formula  space group  system  experiment  theory  result
MgBeSi2P4  I-4  -  -  r²SCAN  crystallographic density Dx 2.36 g/cc; energy above the convex hull of competing phases 52 meV/atom; atomization energy per atom 3.99 eV/atom
BaV₄O₁₀  P-1  -  -  r²SCAN+U  crystallographic density Dx 4.12 g/cc; energy above the convex hull of competing phases 16 meV/atom
Ba16Hf3Ti12SiO48  I4mm  -  -  HSE06  crystallographic density Dx 6.52 g/cc; energy above the convex hull of competing phases 34 meV/atom
CaVO₂  R-3m  -  -  r²SCAN+rVV10  crystallographic density Dx 4.50 g/cc; energy above the convex hull of competing phases 32 meV/atom; atomization energy per atom 5.98 eV/atom
V₆O₁₃  C2/m  -  density 3.92 g/cm³  r²SCAN  crystallographic density Dx 3.95 g/cc; energy above the convex hull of competing phases -11 meV/atom; atomization energy per atom 6.01 eV/atom; total density of states (TDOS) at EF 0.23 per eV per atom
Ta₁₈Al₆C₁₂O  P-62m  spin-paired calculation  -  r²SCAN  crystallographic density Dx 12.35 g/cc; atomization energy per atom 7.65 eV/atom; total density of states (TDOS) at EF 0.259 per eV per atom
NbGaSi  Cmcm  -  -  r²SCAN+rVV10  crystallographic density Dx 6.90 g/cc; energy above the convex hull of competing phases -2 meV/atom; atomization energy per atom 5.38 eV/atom; total density of states (TDOS) at EF 0.22 per eV per atom
Y₄PtCu₃  Pmm2  -  -  r²SCAN  crystallographic density Dx 7.08 g/cc; energy above the convex hull of competing phases 8 meV/atom; atomization energy per atom 4.76 eV/atom; total density of states (TDOS) at EF 0.69 per eV per atom
K₂NaAlAs₂  Ibam  -  density 2.85 g/cm³ (orthorhombic, X-ray density)  r²SCAN+rVV10  crystallographic density Dx 2.89 g/cc; energy above the convex hull of competing phases -64 meV/atom; atomization energy per atom 2.87 eV/atom
SrLa₈MgSi₆O₂₆  P3  -  -  r²SCAN  crystallographic density Dx 5.25 g/cc; energy above the convex hull of competing phases 3 meV/atom; atomization energy per atom 6.78 eV/atom
TbCoSi₂  Cmcm  -  -  r²SCAN  crystallographic density Dx 7.05 g/cc; energy above the convex hull of competing phases -9 meV/atom; total density of states (TDOS) at EF 0.44 per eV per atom
CaScPt₂  P4/mmm  -  -  r²SCAN  crystallographic density Dx 10.22 g/cc; energy above the convex hull of competing phases -1 meV/atom; atomization energy per atom 5.52 eV/atom; total density of states (TDOS) at EF 0.44 per eV per atom
BaZn₂(AsO₄)₂  P2₁/c  -  -  r²SCAN+rVV10  crystallographic density Dx 5.36 g/cc; energy above the convex hull of competing phases -25 meV/atom; atomization energy per atom 4.59 eV/atom
CaHgO₂  R-3m  -  -  r²SCAN  crystallographic density Dx 6.57 g/cc; energy above the convex hull of competing phases -111 meV/atom; atomization energy per atom 3.97 eV/atom
Ca5ZnO6  C2/m  -  -  r²SCAN  crystallographic density Dx 3.83 g/cc; energy above the convex hull of competing phases 58 meV/atom; atomization energy per atom 5.31 eV/atom
Pb₂₇TiSn₈Te₃₆  Pmm2  -  -  r²SCAN+rVV10  crystallographic density Dx 7.70 g/cc; energy above the convex hull of competing phases 20 meV/atom; atomization energy per atom 3.31 eV/atom